Relaxed structures from a DFT study of these cases:
- an O vacancy with added F near the interface of Al2O3 on In-terminated InP(001)
- an O vacancy near the interface of Al2O3 on In-terminated InP(001)

They can include metastable forms and reference structures, such as a clean host or a free molecule. Learned potentials proposed many of the starting structures, and made any amorphous part.

A periodic cell (Al58FH2In56O98P48, charge -1), relaxed in r2SCAN:
263
Lattice="11.8136 0 0 0 11.8136 0 0.3338 0.4991 31.6408" pbc="T T T"
In 0.41 0.165 0.007
In 6.465 5.645 0.046
In 8.985 3.045 0.234
In 2.706 3.244 0.223
In 11.568 6.225 0.202
In 5.943 0.064 0.344
In 8.801 9.156 0.637
In 2.887 9.158 0.952
P 4.475 4.707 1.537
P 7.363 1.721 1.681
P 10.281 4.639 1.749
P 10.508 10.717 1.71
P 1.465 1.68 1.819
P 1.372 7.433 1.83
P 7.286 7.448 1.759
P 4.497 10.674 2.049
In 5.859 3.232 3.128
In 8.92 0.243 3.154
In 11.784 3.165 3.214
In 3.053 6.071 3.2
In 11.764 9.115 3.218
In 8.812 6.09 3.257
In 5.933 8.983 3.31
In 2.902 0.317 3.393
P 10.306 1.722 4.73
P 4.484 1.765 4.742
P 1.517 4.619 4.675
P 7.335 4.617 4.725
P 10.329 7.585 4.698
P 7.453 10.546 4.668
P 4.397 7.581 4.768
P 1.456 10.533 4.758
In 11.847 6.117 6.145
In 5.95 0.204 6.151
In 11.786 0.226 6.19
In 2.963 3.185 6.215
In 8.833 3.172 6.206
In 5.904 6.11 6.215
In 2.937 9.083 6.23
In 8.881 9.075 6.186
P 10.35 4.655 7.647
P 1.478 1.69 7.669
P 7.385 1.676 7.689
P 4.429 4.65 7.704
P 1.467 7.589 7.684
P 7.389 7.609 7.669
P 4.45 10.567 7.66
P 10.335 10.55 7.684
In 2.961 0.218 9.145
In 11.811 3.171 9.14
In 8.883 6.134 9.133
In 5.907 9.082 9.148
In 8.868 0.21 9.165
In 5.913 3.167 9.159
In 2.95 6.125 9.161
In 11.806 9.071 9.154
P 4.429 1.699 10.632
P 10.354 1.687 10.636
P 1.455 4.666 10.629
P 7.404 4.661 10.616
P 4.445 7.583 10.63
P 10.351 7.587 10.646
P 7.387 10.546 10.636
P 1.462 10.561 10.622
In 5.94 0.248 12.104
In 11.81 0.206 12.148
In 2.938 3.19 12.082
In 8.892 3.197 12.092
In 5.939 6.125 12.127
In 2.919 9.043 12.061
In 8.86 9.059 12.105
In 11.812 6.116 12.16
P 4.417 10.526 13.466
P 7.421 1.749 13.568
P 1.451 1.761 13.579
P 4.436 4.633 13.57
P 10.352 4.62 13.644
P 1.472 7.618 13.627
P 7.445 7.565 13.625
P 10.295 10.534 13.606
In 2.987 0.235 14.904
In 5.95 9.156 14.956
In 8.872 0.276 15.08
In 5.894 3.158 15.074
In 2.954 6.085 15.052
In 11.711 9.014 15.116
In 11.802 3.163 15.192
In 8.889 6.057 15.168
P 4.593 1.45 16.444
P 4.58 7.558 16.42
P 1.36 10.722 16.351
P 7.225 10.748 16.468
P 7.369 4.565 16.644
P 1.521 4.673 16.603
P 10.369 1.614 16.675
P 10.419 7.438 16.728
In 2.919 9.077 17.407
In 8.763 9.114 17.57
In 3.019 2.915 17.678
In 6.271 6.433 17.988
In 0.307 0.39 18.215
In 8.793 2.974 18.169
O 1.417 7.915 18.307
In 5.976 0.324 18.489
In 0.365 6.14 18.454
O 7.255 8.098 18.656
O 1.478 1.997 18.785
O 7.705 1.408 19.141
O 4.418 3.249 19.169
O 2.616 10.105 19.241
H 9.589 4.066 19.252
O 8.543 10.275 19.35
O 3.393 5.949 19.623
O 4.229 0.648 19.738
Al 1.231 8.988 19.683
O 5.563 10.24 19.817
O 0.686 4.564 19.89
O 11.324 9.297 19.93
Al 4.577 4.753 20
O 6.058 5.761 19.976
Al 7.078 9.308 19.96
O 11.526 11.738 20.137
Al 1.091 2.886 20.249
Al 10.035 10.659 20.337
Al 3.864 10.818 20.327
O 11.545 6.846 20.549
Al 4.284 2.143 20.801
Al 7.908 1.401 20.952
O 11.372 2.446 20.995
O 2.105 8.231 21.028
Al 3.024 6.772 21.08
O 6.179 2.132 21.162
O 2.566 2.918 21.228
O 9.473 0.442 21.305
Al 0.379 5.461 21.373
O 7.046 8.221 21.435
Al 10.827 8.256 21.418
Al 6.121 6.677 21.528
O 9.447 9.461 21.532
O 4.723 3.987 21.604
O 8.475 3.048 21.683
Al 11.384 0.79 21.848
O 2.998 10.553 21.874
Al 10.211 3.234 22.13
O 2.054 5.628 22.083
O 4.463 6.92 22.096
O 7.259 11.925 22.125
Al 6.638 3.65 22.164
O 4.199 1.032 22.366
O 10.888 4.863 22.415
O 1.244 0.842 22.592
Al 3.027 4.069 22.591
O 6.874 5.451 22.574
O 9.755 7.341 22.65
O 11.988 8.928 22.621
Al 1.995 9.193 22.55
Al 8.37 8.552 22.68
Al 5.891 1.055 22.788
Al 8.876 11.551 23.009
O 10.74 11.426 23.164
Al 2.875 11.839 23.258
O 10.916 2.237 23.413
O 6.466 2.654 23.614
O 1.573 3.719 23.744
Al 10.257 6.018 23.689
O 2.808 8.14 23.748
O 4.107 4.813 23.832
O 8.539 9.97 23.838
Al 3.741 6.626 23.919
Al 11.61 10.137 23.885
Al 1.063 1.994 23.951
O 1.528 10.367 24.063
O 8.747 1.1 24.196
Al 7.291 6.015 24.241
O 7.658 7.746 24.199
O 8.92 5.138 24.407
O 6.082 0.402 24.49
O 3.838 10.662 24.473
O 2.712 1.359 24.578
O 11.798 6.34 24.553
O 5.268 6.832 24.836
Al 7.226 1.665 24.884
Al 1.208 5.061 24.87
Al 10.243 1.647 25.091
Al 2.659 9.348 25.102
Al 8.806 8.874 25.235
O 12.018 1.469 25.42
Al 4.998 4.775 25.377
O 2.631 5.941 25.4
O 10.817 9.507 25.365
O 6.768 4.838 25.455
Al 5.162 11.15 25.471
F 6.136 9.67 25.648
O 9.68 7.371 25.683
Al 11.612 7.74 25.849
O 10.191 3.338 25.947
Al 8.485 4.116 25.883
Al 3.545 1.663 26.085
O 4.497 3.197 26.14
Al 5.446 8.08 26.066
O 1.399 8.515 26.245
O 7.774 2.519 26.28
O 3.844 8.775 26.353
O 9.708 0.463 26.512
O 1.046 4.313 26.48
O 4.463 12.097 26.737
O 8.661 9.596 26.866
Al 0.684 1.047 27.021
Al 10.282 10.561 26.955
Al 2.654 5.18 27.133
O 4.547 5.509 27.075
Al 11.39 3.63 27.237
Al 9.551 6.557 27.238
O 11.31 6.582 27.22
O 12.065 11.21 27.198
O 6.621 7.552 27.296
O 2.285 1.641 27.351
O 8.762 5.012 27.437
O 6.873 12.163 27.474
Al 8.357 1.233 27.601
Al 2.676 8.222 27.676
Al 4.826 3.806 27.898
O 11.462 2.049 28.068
O 2.043 6.555 28.082
Al 5.608 6.42 28.341
Al 7.847 8.751 28.279
Al 5.38 0.578 28.409
O 3.088 3.962 28.424
O 10.919 9.419 28.4
O 4.854 2.25 28.619
O 6.262 4.692 28.621
Al 0.44 6.163 28.608
O 9.022 7.393 28.639
O 4.261 7.739 28.574
O 8.766 2.647 28.788
O 11.683 4.492 28.826
O 2.066 9.645 28.8
Al 0.45 10.455 28.762
Al 7.981 4.226 28.91
O 6.467 9.73 28.946
Al 3.05 2.058 28.957
O 9.082 12.026 29.041
O 3.656 12.089 29.278
Al 10.421 1.327 29.381
Al 10.185 8.355 29.686
Al 5.294 8.651 29.67
O 11.679 7.181 29.833
O 8.723 9.475 29.801
Al 7.733 11.02 29.798
O 11.706 11.811 29.83
Al 3.067 10.628 29.927
O 6.155 7.113 29.998
O 6.309 12.181 29.965
O 1.733 2.251 30.175
Al 0.501 3.52 30.185
O 8.15 4.795 30.631
O 4.237 9.537 30.713
O 10.866 2.51 30.758
H 4.284 2.924 30.934
O 1.237 4.768 31.212
O 2.077 10.9 31.356
O 10.391 8.267 31.481
O 7.848 11.09 31.614

A periodic cell (Al58FH2In56O98P48, charge -1), relaxed in HSE06:
263
Lattice="11.8136 0 0 0 11.8136 0 0.3338 0.4991 31.6408" pbc="T T T"
In 0.407 0.143 0.023
In 6.427 5.629 0.047
O 7.531 10.59 0.012
In 8.976 3.057 0.227
In 2.679 3.249 0.234
In 11.579 6.208 0.185
In 5.971 0.062 0.354
In 8.82 9.129 0.645
In 2.884 9.139 0.944
P 4.471 4.68 1.563
P 7.374 1.722 1.692
P 10.288 4.632 1.747
P 10.506 10.697 1.735
P 1.464 1.664 1.82
P 1.377 7.417 1.835
P 7.293 7.425 1.756
P 4.5 10.658 2.03
In 5.863 3.216 3.146
In 8.922 0.233 3.167
In 11.783 3.155 3.213
In 3.053 6.06 3.211
In 11.771 9.095 3.23
In 8.819 6.074 3.258
In 5.942 8.972 3.299
In 2.913 0.3 3.384
P 4.483 1.747 4.747
P 10.313 1.712 4.734
P 1.516 4.607 4.679
P 7.344 4.607 4.731
P 10.33 7.57 4.704
P 7.45 10.534 4.671
P 4.407 7.574 4.765
P 1.467 10.522 4.757
In 5.953 0.192 6.158
In 11.796 0.216 6.189
In 2.966 3.175 6.215
In 8.842 3.162 6.21
In 5.912 6.104 6.214
In 11.85 6.106 6.151
In 2.948 9.073 6.229
In 8.885 9.066 6.187
P 1.484 1.681 7.671
P 7.391 1.667 7.69
P 4.435 4.642 7.7
P 10.356 4.645 7.653
P 1.476 7.581 7.682
P 7.396 7.6 7.671
P 10.343 10.542 7.681
P 4.456 10.555 7.665
In 2.969 0.211 9.146
In 11.821 3.165 9.143
In 8.889 6.127 9.135
In 8.878 0.203 9.164
In 5.921 3.161 9.157
In 2.96 6.118 9.16
In 5.918 9.074 9.151
In 11.816 9.066 9.152
P 4.437 1.694 10.629
P 10.362 1.681 10.636
P 1.467 4.659 10.629
P 7.411 4.655 10.616
P 4.454 7.578 10.632
P 10.359 7.583 10.642
P 7.397 10.54 10.636
P 1.473 10.555 10.622
In 5.948 0.243 12.1
In 11.825 0.205 12.144
In 2.95 3.183 12.082
In 8.9 3.192 12.091
In 5.95 6.121 12.127
In 2.934 9.043 12.063
In 8.871 9.054 12.105
In 11.825 6.117 12.152
P 4.428 10.527 13.472
P 7.428 1.744 13.563
P 1.466 1.754 13.581
P 4.448 4.628 13.567
P 10.364 4.622 13.632
P 1.484 7.616 13.622
P 7.455 7.564 13.625
P 10.311 10.532 13.599
In 3 12.046 14.916
In 2.969 6.085 15.043
In 5.963 9.156 14.96
In 8.882 0.268 15.066
In 5.909 3.158 15.071
In 11.732 9.023 15.111
In 11.815 3.171 15.178
In 8.911 6.059 15.164
P 4.585 7.558 16.415
P 1.372 10.727 16.367
P 4.608 1.455 16.45
P 7.244 10.749 16.465
P 7.387 4.566 16.634
P 1.537 4.671 16.596
P 10.375 1.622 16.651
P 10.444 7.442 16.716
In 2.926 9.074 17.41
In 8.777 9.106 17.553
In 3.029 2.916 17.683
In 6.28 6.425 17.981
In 0.296 0.422 18.205
In 8.791 2.951 18.161
O 1.437 7.917 18.321
In 5.994 0.328 18.495
In 0.41 6.14 18.46
O 7.252 8.102 18.609
O 1.486 2.009 18.788
O 7.72 1.389 19.151
O 4.41 3.261 19.176
H 9.58 4.038 19.248
O 2.665 10.081 19.253
O 8.595 10.226 19.353
O 4.254 0.648 19.75
O 3.383 5.949 19.655
Al 1.273 8.975 19.707
O 5.607 10.255 19.807
O 0.687 4.566 19.895
Al 7.106 9.291 19.935
Al 4.574 4.761 20.015
O 6.048 5.777 19.968
O 11.382 9.315 19.975
O 11.515 11.763 20.116
Al 1.106 2.891 20.259
Al 10.065 10.653 20.349
Al 3.906 10.815 20.325
O 11.603 6.869 20.563
Al 4.306 2.15 20.809
Al 7.914 1.39 20.973
O 11.387 2.445 21
O 6.19 2.123 21.147
Al 3.051 6.768 21.119
O 2.157 8.24 21.054
O 2.575 2.921 21.247
O 9.48 0.429 21.324
Al 0.395 5.467 21.376
O 7.103 8.214 21.392
Al 6.156 6.688 21.533
Al 10.884 8.279 21.451
O 4.731 3.979 21.607
O 9.504 9.491 21.577
O 8.492 3.037 21.68
Al 11.384 0.794 21.855
O 3.05 10.564 21.887
Al 10.226 3.227 22.13
Al 6.638 3.642 22.122
O 2.059 5.629 22.106
O 4.497 6.913 22.118
O 7.267 11.936 22.17
O 4.217 1.034 22.384
O 10.899 4.859 22.41
O 6.895 5.418 22.54
O 1.254 0.853 22.592
Al 3.031 4.077 22.611
O 9.788 7.337 22.614
Al 2.05 9.203 22.565
Al 8.421 8.547 22.692
O 12.051 8.952 22.657
Al 5.893 1.031 22.842
Al 8.902 11.522 23.022
O 10.774 11.429 23.18
Al 2.859 11.873 23.219
O 10.944 2.244 23.416
O 6.462 2.667 23.573
Al 10.251 6.024 23.661
O 1.583 3.724 23.771
O 4.117 4.811 23.846
O 2.866 8.164 23.766
O 8.536 9.958 23.866
Al 11.672 10.164 23.918
Al 1.079 2 23.965
Al 3.764 6.624 23.965
O 7.556 7.698 24.057
O 1.619 10.401 24.077
O 8.787 1.117 24.175
Al 7.293 5.979 24.21
O 8.936 5.161 24.429
F 3.891 10.669 24.436
O 6.127 0.462 24.596
O 2.73 1.301 24.587
O 11.739 6.373 24.576
Al 7.288 1.755 24.806
Al 1.172 5.095 24.871
O 5.244 6.82 24.923
Al 10.264 1.647 25.095
Al 2.644 9.31 25.141
Al 8.205 8.956 25.328
O 12.034 1.481 25.432
Al 5.001 4.758 25.391
O 6.773 4.808 25.428
O 2.611 5.939 25.392
O 10.985 9.571 25.419
O 9.468 7.565 25.718
O 6.412 9.6 25.665
Al 11.521 7.834 25.843
Al 8.492 4.13 25.905
O 10.179 3.331 25.953
Al 5.94 11.27 26.013
Al 3.627 1.545 26.079
O 4.531 3.136 26.134
Al 5.466 8.176 26.065
O 1.404 8.487 26.248
O 7.776 2.51 26.269
O 3.84 8.833 26.365
O 9.712 0.464 26.504
O 1.009 4.339 26.478
O 4.512 11.971 26.786
Al 10.308 10.523 26.903
Al 0.708 1.052 27.029
O 8.668 9.68 26.955
Al 2.629 5.17 27.127
O 4.517 5.46 27.078
Al 11.372 3.629 27.237
Al 9.447 6.642 27.202
O 11.213 6.638 27.174
O 12.062 11.236 27.241
O 2.335 1.575 27.336
O 6.622 7.538 27.329
O 8.738 5.046 27.437
O 6.856 12.084 27.379
Al 8.373 1.231 27.576
Al 2.663 8.216 27.663
Al 4.806 3.779 27.881
O 11.472 2.051 28.074
O 2.004 6.548 28.065
Al 5.59 6.405 28.319
Al 7.859 8.77 28.323
O 3.063 3.924 28.396
O 10.932 9.403 28.413
Al 5.327 0.552 28.485
Al 0.374 6.181 28.532
O 4.244 7.727 28.549
O 4.85 2.231 28.625
O 6.235 4.678 28.609
O 8.707 2.656 28.739
O 8.999 7.402 28.682
O 11.663 4.501 28.808
O 2.051 9.646 28.806
Al 0.434 10.455 28.78
Al 3.03 2.062 28.95
Al 7.955 4.239 28.899
O 6.474 9.726 28.999
O 9.043 12.056 29.044
O 3.659 12.085 29.336
Al 10.433 1.304 29.379
Al 10.201 8.343 29.694
Al 5.274 8.624 29.658
O 11.656 7.138 29.823
O 8.747 9.481 29.856
Al 3.048 10.608 29.934
Al 7.769 11.007 29.854
O 11.676 11.8 29.864
O 6.096 7.081 30.011
O 6.354 12.183 29.955
O 1.702 2.234 30.156
Al 0.483 3.517 30.163
O 8.111 4.776 30.637
O 10.83 2.524 30.732
O 4.215 9.509 30.702
H 4.237 2.987 30.887
O 1.217 4.738 31.224
O 2.065 10.882 31.365
O 10.441 8.278 31.487

A periodic cell (Al58FH2In56O98P48, charge -1), relaxed in HSE06:
263
Lattice="11.8136 0 0 0 11.8136 0 0.3338 0.4991 31.6408" pbc="T T T"
In 6.43 5.73 0.007
In 0.546 0.144 0.075
In 8.975 3.064 0.128
O 7.893 10.835 0.105
In 2.746 3.34 0.243
In 11.5 6.303 0.161
In 6.093 0.015 0.485
In 8.926 9.232 0.888
In 2.949 9.08 0.975
P 4.524 4.761 1.578
P 7.432 1.782 1.716
P 10.283 4.651 1.692
P 1.552 1.722 1.833
P 1.363 7.417 1.843
P 7.321 7.491 1.774
P 10.65 10.776 1.856
P 4.546 10.621 2.063
In 8.98 0.304 3.206
In 11.814 3.203 3.183
In 5.906 3.275 3.151
In 3.06 6.081 3.228
In 8.85 6.094 3.251
In 0.048 9.112 3.311
In 2.976 0.328 3.394
In 5.981 8.98 3.38
P 4.54 1.782 4.746
P 1.538 4.625 4.687
P 7.384 4.646 4.743
P 10.362 7.585 4.713
P 7.503 10.573 4.686
P 10.371 1.776 4.752
P 4.421 7.582 4.794
P 1.546 10.562 4.796
In 5.998 0.226 6.172
In 11.84 0.251 6.199
In 2.999 3.19 6.215
In 8.88 3.203 6.228
In 0.067 6.126 6.167
In 5.941 6.122 6.236
In 8.925 9.088 6.2
In 2.999 9.1 6.273
P 1.522 1.708 7.68
P 7.431 1.699 7.696
P 4.462 4.656 7.704
P 10.39 4.675 7.67
P 1.506 7.603 7.691
P 7.427 7.627 7.675
P 4.506 10.59 7.681
P 10.382 10.57 7.679
In 8.915 6.153 9.146
In 3 0.232 9.157
In 8.91 0.223 9.168
In 5.947 3.179 9.166
In 11.851 3.184 9.153
In 2.988 6.134 9.166
In 5.953 9.095 9.165
In 11.843 9.088 9.159
P 4.464 1.713 10.633
P 10.39 1.7 10.635
P 1.494 4.679 10.63
P 7.436 4.675 10.613
P 4.482 7.595 10.628
P 10.383 7.607 10.643
P 1.5 10.575 10.621
P 7.429 10.561 10.637
In 11.846 0.22 12.146
In 5.97 0.256 12.102
In 2.97 3.198 12.085
In 8.917 3.204 12.089
In 5.973 6.136 12.127
In 2.954 9.053 12.059
In 8.891 9.069 12.111
In 11.843 6.131 12.15
P 4.447 10.536 13.461
P 1.481 1.772 13.576
P 7.444 1.758 13.556
P 4.47 4.642 13.557
P 10.378 4.637 13.621
P 1.499 7.63 13.611
P 7.478 7.571 13.623
P 10.329 10.549 13.591
In 3.016 0.242 14.903
In 5.975 9.157 14.949
In 2.983 6.093 15.025
In 8.895 0.28 15.059
In 5.918 3.166 15.068
In 11.733 9.023 15.103
In 11.813 3.18 15.172
In 8.933 6.064 15.171
P 1.369 10.74 16.337
P 4.625 1.453 16.433
P 4.59 7.562 16.396
P 7.269 10.741 16.446
P 10.37 1.641 16.642
P 7.412 4.552 16.628
P 1.551 4.675 16.569
P 10.477 7.437 16.714
In 2.926 9.085 17.371
In 8.795 9.088 17.538
In 3.009 2.891 17.649
In 6.286 6.404 17.948
In 0.271 0.412 18.184
In 8.78 2.92 18.201
O 1.443 7.944 18.304
In 6.052 0.312 18.47
In 0.511 6.131 18.474
O 7.255 8.083 18.566
O 1.449 2.008 18.753
O 7.803 1.286 19.142
O 4.366 3.322 19.118
O 2.667 10.111 19.197
H 9.523 4.02 19.3
O 8.585 10.187 19.343
O 4.312 0.669 19.689
O 3.277 5.962 19.654
Al 1.295 8.997 19.698
O 5.602 10.229 19.774
O 0.614 4.553 19.888
O 5.976 5.821 19.932
Al 7.093 9.254 19.902
Al 4.508 4.802 19.989
O 11.409 9.335 19.977
O 11.463 11.781 20.098
Al 1.071 2.882 20.232
Al 3.915 10.841 20.247
Al 10.036 10.649 20.341
O 11.669 6.898 20.591
Al 4.406 2.216 20.726
O 6.26 2.352 20.879
Al 7.835 1.421 21.005
O 11.367 2.42 21.008
O 2.207 8.288 21.044
Al 3.009 6.769 21.141
O 2.529 2.932 21.198
O 9.416 0.392 21.348
Al 0.375 5.453 21.381
O 7.104 8.187 21.365
Al 6.137 6.666 21.518
Al 10.935 8.306 21.466
O 4.66 4.021 21.581
O 9.526 9.473 21.564
Al 11.378 0.771 21.839
O 8.499 3.006 21.775
O 2.999 10.643 21.794
Al 6.583 3.601 22.125
O 2.031 5.618 22.126
O 4.476 6.866 22.113
Al 10.222 3.2 22.154
O 7.153 11.995 22.218
O 4.25 1.231 22.264
O 10.872 4.846 22.405
O 6.848 5.394 22.543
O 1.26 0.84 22.588
Al 3.016 4.037 22.571
O 9.829 7.352 22.619
Al 2.114 9.248 22.556
Al 8.436 8.537 22.657
O 0.299 9.017 22.659
Al 8.881 11.546 23.019
Al 2.944 12.023 23.041
Al 5.705 0.699 23.135
O 10.8 11.433 23.187
O 10.995 2.266 23.448
O 6.333 2.554 23.538
Al 10.202 5.997 23.639
O 2.852 8.086 23.726
F 4.468 11.174 23.727
O 1.588 3.704 23.77
O 8.5 9.976 23.822
O 4.095 4.728 23.875
Al 11.748 10.204 23.941
Al 1.082 1.99 23.965
Al 3.788 6.546 23.953
O 7.581 7.697 24.018
O 8.842 1.163 24.133
Al 7.16 6.007 24.227
O 1.759 10.314 24.183
O 8.878 5.206 24.459
O 2.777 1.25 24.569
O 11.672 6.342 24.591
Al 7.346 1.811 24.743
O 6.327 0.429 24.821
Al 1.152 5.093 24.844
O 5.292 6.851 24.826
Al 10.284 1.667 25.101
Al 2.396 8.967 25.188
Al 8.153 8.97 25.272
O 12.058 1.454 25.435
Al 4.992 4.499 25.369
O 6.727 4.734 25.391
O 2.573 5.966 25.37
O 10.98 9.579 25.4
O 6.374 9.569 25.642
O 9.423 7.617 25.752
Al 11.345 7.774 25.847
Al 8.48 4.155 25.911
O 10.188 3.352 25.987
Al 5.401 8.165 26.021
Al 3.676 1.372 26.091
O 7.814 2.519 26.237
O 4.579 2.947 26.168
Al 6.128 11.228 26.218
O 1.236 8.332 26.341
O 3.717 8.746 26.32
O 1.021 4.304 26.448
O 9.715 0.497 26.506
O 4.596 11.846 26.841
O 8.588 9.755 26.884
Al 10.264 10.543 26.864
Al 0.743 0.995 27.009
O 4.473 5.324 26.986
Al 2.594 5.11 27.119
Al 11.408 3.61 27.239
O 11.076 6.57 27.197
Al 9.311 6.677 27.228
O 6.543 7.455 27.24
O 12.047 11.196 27.239
O 2.383 1.432 27.343
O 8.614 5.089 27.441
Al 8.419 1.334 27.606
O 6.954 12.096 27.573
Al 2.588 8.108 27.7
Al 4.777 3.667 27.897
O 11.544 2.023 28.064
O 1.916 6.454 28.089
Al 5.527 6.341 28.242
Al 7.665 8.889 28.239
O 3.037 3.821 28.368
O 10.816 9.451 28.422
Al 12.08 6.165 28.544
O 4.14 7.566 28.514
O 6.128 4.655 28.64
O 6.102 9.688 28.634
Al 5.369 12.237 28.602
O 4.864 2.131 28.696
O 8.837 7.505 28.656
O 8.535 2.729 28.765
O 11.672 4.461 28.819
O 2.008 9.555 28.829
Al 0.414 10.387 28.762
Al 7.853 4.297 28.906
Al 3.046 1.958 28.961
O 9.221 12.191 29.085
Al 10.688 1.243 29.433
O 3.672 11.992 29.392
Al 5.163 8.562 29.549
Al 10.011 8.43 29.666
O 8.487 9.588 29.742
O 11.486 7.135 29.81
O 6.078 7.092 29.939
O 11.822 11.732 29.903
Al 3.02 10.522 29.962
Al 8.02 11.249 29.974
O 6.41 12.047 30.094
O 1.729 2.187 30.172
Al 0.56 3.527 30.178
O 8.091 4.855 30.63
O 10.904 2.521 30.73
O 4.163 9.38 30.698
H 4.268 3.088 30.866
O 1.267 4.762 31.22
O 10.354 8.437 31.425
O 2.113 10.83 31.433
